At the HSE06 on r2SCAN+rVV10 geometries level, a freestanding (001)-oriented nonpolar Pbcn ZrO2 thin film with a thickness of 2 cation layers (indexed with a = 5.0 Å, b = 5.6 Å, c = 5.2 Å, no adsorbates) (remark: not checked against measurements; the Pbcn crystal isn't quite a minimum; the film left that phase as it relaxed, and what it became depends on the search) shows a surface excess energy per unit area relative to the parent crystal, averaged over both sides of 1.127 J m⁻², an excess energy over the monoclinic bulk crystal (space group P21/c) of 1105.1 meV per cation and a magnitude of the vacuum-level offset between the two faces of 0.00 eV.
At the r2SCAN+rVV10 level, a free-standing (101) film of 12 cation layers cut from polar orthorhombic (Pca21) Hf0.5Zr0.5O2 (polar axis c, Hf and Zr in alternate planes, bare) (remark: not checked against measurements; includes the effect of the field from its faces' net charge; it may have no barrier to the lower form; only metastable) shows a surface excess energy per unit area relative to the parent crystal, averaged over both sides of 2.326 J m⁻², an excess energy over the monoclinic bulk crystal (space group P21/c) of 484.0 meV per cation and an energy relative to the most stable structure found for this film of 61 meV per cation.
At the one-shot HSE06 on r2SCAN+rVV10 orbitals and geometries level, a free-standing (101) slab of polar orthorhombic (Pca21) HfO2 with 8 cation layers (polar axis along c, 3 NH3 adsorbed on each surface per 36 Å² cell) (remark: not checked against measurements; includes the effect of the field from its faces' net charge; it may have no barrier to the lower form; only metastable) shows a surface excess energy per unit area relative to the parent crystal and gaseous NH3 at 0 K, averaged over both sides of 0.706 J m⁻², a formation energy relative to monoclinic P21/c bulk and gas-phase NH3 at 0 K of 272.5 meV per cation and a ΔE_ads per NH3 vs. the bare slab (exothermic if negative) of -0.927 eV.